{"compound": "La2Mg4NiAg", "space_group": "Amm2", "method": "r2SCAN", "hyperbolic bandwidth [eV]": 0.00, "mean imaginary part of the interband dielectric function from 800 to 2500 nm": 37}
{"compound": "Ti7Al6", "space_group": "R-3m", "method": "r2SCAN", "hyperbolic bandwidth [eV]": 0.00, "mean imaginary part of the interband dielectric function from 800 to 2500 nm": 44}
{"compound": "Mg4PdBi", "space_group": "C2/c", "method": "r2SCAN", "hyperbolic bandwidth [eV]": 0.00, "mean imaginary part of the interband dielectric function from 800 to 2500 nm": 40}
{"compound": "IrPtZn6", "space_group": "Pmm2", "method": "r2SCAN", "hyperbolic bandwidth [eV]": 0.00, "mean imaginary part of the interband dielectric function from 800 to 2500 nm": 37}
{"compound": "Ba3Zn4In2", "space_group": "C2/m", "method": "r2SCAN", "hyperbolic bandwidth [eV]": 0.00, "mean imaginary part of the interband dielectric function from 800 to 2500 nm": 36}
{"compound": "Y2Pd5Au", "space_group": "Pbam", "method": "r2SCAN", "hyperbolic bandwidth [eV]": 0.00, "mean imaginary part of the interband dielectric function from 800 to 2500 nm": 5.2}
{"compound": "Pd2PtGa2", "space_group": "Cmc21", "method": "r2SCAN", "hyperbolic bandwidth [eV]": 0.00, "mean imaginary part of the interband dielectric function from 800 to 2500 nm": 36}
{"compound": "MoRh3Ga2", "space_group": "P4/mmm", "method": "r2SCAN", "hyperbolic bandwidth [eV]": 0.00, "mean imaginary part of the interband dielectric function from 800 to 2500 nm": 35}
{"compound": "ScMgNi", "space_group": "Cmcm", "method": "r2SCAN", "hyperbolic bandwidth [eV]": 0.00, "mean imaginary part of the interband dielectric function from 800 to 2500 nm": 36}
{"compound": "LaCu8Zn4", "space_group": "I4/mmm", "method": "r2SCAN", "hyperbolic bandwidth [eV]": 0.00, "mean imaginary part of the interband dielectric function from 800 to 2500 nm": 55}
{"compound": "BaAg3Si", "space_group": "I4mm", "method": "r2SCAN", "hyperbolic bandwidth [eV]": 0.00, "mean imaginary part of the interband dielectric function from 800 to 2500 nm": 24}
{"compound": "LiYPt2Ge2", "space_group": "P-3m1", "method": "r2SCAN", "hyperbolic bandwidth [eV]": 0.00, "mean imaginary part of the interband dielectric function from 800 to 2500 nm": 21}